Calculated properties

According to CCSD(T)//ωB97X-D3(BJ), gaseous CrCl2 (name: chromium dichloride) (remark: not checked against measurements) has an adiabatic IP of 9.65 eV, a VEA of 2.14 eV, an electron affinity E(optimized neutral) − E(optimized anion) of 2.50 eV and an anion vertical electron detachment energy (VEDE) of 2.70 eV.
At the PBE0-D3(BJ) level, gaseous Mg(acac)2(thf) (acac: acetylacetonato, thf: tetrahydrofuran) shows a molecular dipole moment of 2.97 D, an ε_HOMO of -6.15 eV, a calculated ε_LUMO − ε_HOMO of 5.32 eV, a zero-point energy (ZPE) of 907.2 kJ/mol, a standard molar entropy at 298 K of 682 J/(mol K) and a strongest IR band position (harmonic) of 1665 cm-1.
At the G0W0@r²SCAN + r²SCAN relaxation energies level, ruthenium substituting for boron (Ru_{B}) in boron nitride (space group F4̄3m) (remark: less sure for a partly filled d or f shell; the host's gap may be too narrow; not converged with the cell's size; not checked against measurements) shows a transition level ε(0/+1) measured from the VBM of 3.75 eV.
At the r²SCAN-D4//ωB97X-D3(BJ) level, the gas-phase dissociative ionization e⁻ + WOF4(NHMe2) → WF4(NHMe2)⁺ + O + 2 e⁻ (remark: not checked against measurements) shows a minimum energy thermochemically required for the reaction at 0 K of 14.55 eV.
According to r²SCAN-D4//PBE0-D3(BJ), the gas-phase reaction [BH2Et]2 → 2 BH2Et (remark: not checked against measurements) has a 298 K dissociation enthalpy of 146.6 kJ/mol.
At the LAK on r²SCAN geometries level, interstitial H (charge 0; with a neutral H atom or a hole on O) in amorphous oxide of In and Zn in the atomic ratio 1:1 (remark: not checked against measurements; a learned potential made the glass; such forms are almost never the stable ones; most sites ionize in HSE06) shows a second-moment width √M_2 of the whole EPR spectrum from In, Ga and H hyperfine couplings (mean value for 10 sites) of 16.9 mT, an rms width of the whole ESR spectrum from In, Ga and H hyperfine splittings (smallest of 10 sites) of 13.2 mT, a σ of the entire EPR pattern (In, Ga and H hfs), max of 10 sites of 23.9 mT and a 1σ spread of ΔB_rms for the full ESR pattern from In, Ga and H hyperfine splittings (10 sites) of 3.5 mT.
According to r²SCAN-D4//ωB97X-D3(BJ), gaseous RhCl⁺ (quartet, cation of: rhodium monochloride) (remark: the doublet is spin-contaminated, so the true gap may differ much) has an electronic spin-state splitting E_doublet − E_quartet of 0.44 eV.
At the a collision-limit estimate on ωB97M-V//PBE0-D3(BJ) level, the gas-phase reaction MgCp(NHtBu) → MgCp + NHtBu (remark: not checked against measurements) shows a log10 of the upper limit to the high-pressure-limit rate constant (s⁻¹) at 200 °C of -18.0, a log10 of the upper limit to the high-pressure-limit rate constant (s⁻¹) at 300 °C of -11.5 and a log10 of the upper limit to the high-pressure-limit rate constant (s⁻¹) at 400 °C of -7.0.
At the HSE06 on r²SCAN geometries level, an O atom (bonded to 1 In and 3 Zn; 2.72 Å from the defect) at an O vacancy holding one H (charge -1; as H on metal; the missing O was bonded to 4 In; nearest metals In at 1.9 Å, In at 2.2 Å, In at 2.3 Å, In at 2.7 Å and Zn at 2.9 Å) in amorphous In-Zn oxide (In:Zn = 1:2) (remark: such values missed their lab check; a learned potential made the glass; it may ionize in a larger cell; metals trap two of the electrons, and in HSE06 such forms are almost never as stable as charge +1) shows a ¹⁷O NMR quadrupolar coupling parameter C_Q of 4.39 MHz.
At the r²SCAN with semicore states level, a Zn atom (bonded to 4 O at 1.91 to 2.34 Å) in a-InGaZnO (In:Ga:Zn = 5:1:6) (no defects, quench #2) (remark: such values missed their lab check; a learned potential made the glass) shows a ⁶⁷Zn quadrupolar coupling constant C_Q of 33.2 MHz.
At the r²SCAN level, O vacancy near the amorphous Al₂O₃/amorphous InGa₃Zn₂O₈ interface (a-InGa₃Zn₂O₈ side, 4.0 Å from interface 1, local coordination 2 Ga + 1 In) (remark: one site in one model; the glass itself may hold the carrier; a nearby site is lower; a lower state of another sort isn't counted; not converged with the cell's size; a lower structure may be missing; the same calculation in HSE06 missed its lab check) shows a defect level (+2/0) above E_V of a-InGa₃Zn₂O₈ of 1.48 eV.
At the r²SCAN+rVV10 level, a free-standing (010) film of 6 cation layers cut from monoclinic (P21/c) HfO2 (2×1 cell, bare) (remark: not checked against measurements) shows an average bond distance in metal layer 1 counting inward from the surface (mean of top and bottom) of 2.078 Å, an average bond distance in metal layer 2 counting inward from the surface (mean of top and bottom) of 2.128 Å and an average bond distance in metal layer 3 counting inward from the surface (mean of top and bottom) of 2.118 Å.
At the GGA-PBEsol level, LuB₂C₂ (space group P4/mbm) (r²SCAN geometry) shows a ρ₀λ product along a (constant mean free path approximation) of 15.7 ×10⁻¹⁶ Ω m², a ρ₀λ product along c (constant mean free path approximation) of 13.7 ×10⁻¹⁶ Ω m² and a ρλ product (constant mean free path, from the direction-averaged conductivity) of 15.0 ×10⁻¹⁶ Ω m².
According to DD-RSH-CAM, scandium substituting for zirconium (Sc_{Zr}) in zircon (ZrSiO₄) has a d_NN(Sc–O) at q = +1 of 2.03 Å, an off-center displacement of Sc (charge state +1) of 0.26 Å, a d_NN(Sc–O) at q = -1 of 2.16 Å and an off-center displacement of Sc (charge state -1) of 0.00 Å.
At the harmonic transition-state theory on RPBE//rev-vdW-DF2 level, the reaction Al(CH3CH(CH2)CH3)2(Me-amd)* → Al(CH3CH(CH2)CH3)(Me-amd)* + CH3CH(CH2)CH3* on Al/Co-terminated CoAl(110) (Me-amd: N,N'-dimethylacetamidinate) (remark: the program warned about an electronic state; the saddle has no imaginary mode on a rigid slab; the reactant is unbound in this method, so this means little) shows a log10 k_f(200 °C) in s⁻¹ of 6.2, a log10 k_f(300 °C) in s⁻¹ of 7.2 and a log10 k_f(400 °C) in s⁻¹ of 8.0.
According to RPBE on r²SCAN geometries, Ru at an Mo site in a-MoN (unweighted average over sites) (remark: not checked against measurements; a learned potential made the glass) has a substitutional energy with respect to bulk ruthenium and bulk molybdenum of 1.29 eV.
According to DD-PBE0 on HSE06 geometries, Al on Si's site next to Al on Si's site in alpha-quartz SiO2 (space group P3221) (charge -1, spin 1/2, about C1 symmetry, nucleus: O with 2 Al at 1.81 to 1.82 Å, with the most spin) has a ¹⁷O isotropic hyperfine coupling constant of -57.3 MHz, a ¹⁷O anisotropic HFCC A_aniso (A∥ = A_iso + 2A_aniso) of -137 MHz, a ¹⁷O NQCC of -16.2 MHz and a net unpaired spin inside the atomic Voronoi polyhedron of 0.940 electrons.
At the r²SCAN level, wurtzite GaN ((0001) film at +1% biaxial strain) (remark: not checked against measurements) shows a longitudinal bulk acoustic wave velocity along the c axis, open circuit of 8.01 km/s.
According to HSE06 on r²SCAN+rVV10 geometries, an unsupported (100) nanosheet comprising 6 cationic layers of antipolar Pbca-ZrO₂ (Miller indices referred to a 10.1 × 5.3 × 5.1 Å cell, under +1.5% biaxial strain, clean surfaces) (remark: not checked against measurements) has a γ_surf (mean of both faces, relative to the equally strained crystal) of 1.65 J/m², a ΔE vs. unstrained bulk m-phase (P21/c) of 554.2 meV per cation, an energy of the equally strained parent crystal relative to the unstrained bulk monoclinic (P21/c) phase of 79.7 meV per cation and a vacuum-level difference ΔE_vac between the two sides (absolute value) of 0.00 eV.
According to RPBE//rev-vdW-DF2, Rh5B4 (space group P63/mmc) (remark: not checked against measurements; has imaginary modes) has a G_f at 200 °C (harmonic phonon calculation) of -0.411 eV per atom, a G_f at 300 °C (harmonic phonon calculation) of -0.416 eV per atom and a G_f at 400 °C (harmonic phonon calculation) of -0.421 eV per atom.
According to ωB97M-V//ωB97X-D3(BJ), the gas-phase dissociation YCl3(C2H4)⁺ (in loosely held pieces) → YCl3 + C2H4⁺ (remark: not checked against measurements; DFT may falsely share the charge between the ion's pieces) has an energy of dissociation at 0 K of 1.03 eV.
According to GGA-PBEsol, Ce-doped Pca21 ZrO₂, 12.5% of cation sites, with (010)-layered dopants occupying adjacent cation planes in sequence (Zr₂₈Ce₄O₆₄ cell at zero stress, coherent polarization reversal in which polar layers become spacers and vice versa) (remark: the same calculation in r2SCAN+rVV10 missed its lab check; real films switch at far lower fields) has a homogeneous-switching coercive field from the path's steepest slope, forward of 5.8 MV/cm and an intrinsic coercive field from the maximum slope of the switching path, backward of 5.8 MV/cm.
At the r²SCAN+rVV10 level, a vacuum-separated ZrO₂ (101) slab containing 6 cation planes and constructed from the tetragonal structure (space group P42/nmc) (indices referred to a 3.6 × 3.6 × 5.2 Å cell, clean surfaces, 2 Gd substituting for Zr and 1 O vacancy per 45 Å² surface cell, dopants in the second cation layer from the surface) (remark: not checked against measurements) shows an average effective coordination number of Gd of 7.65, an average Gd bond length of 2.342 Å, an average net Bader charge per Gd atom of 2.13 e, a minimum distance between gadolinium atoms of 3.62 Å, a closest Gd-to-O-vacancy distance of 4.04 Å and an average change in host bond vectors far from the dopant sites of 0.03 Å.
According to r²SCAN, an H atom (of a hydroxyl; nearest O at 1.005 and 1.66 Å; its O has Ga at 1.98 Å (which has 5 O), Ga at 2.10 Å (5 O), In at 2.14 Å (6 O)) at interstitial H (charge +1; as a hydroxyl; nearest metals Ga at 2.5 Å, Ga at 2.6 Å, In at 2.7 Å, In at 2.8 Å and In at 2.9 Å) in amorphous oxide of In and Ga in the atomic ratio 2:1 (remark: such values missed their lab check, which had only other elements; a learned potential made the glass) has a C_Q (e²qQ/h) of ²H of 0.180 MHz and a η (EFG) of 0.03.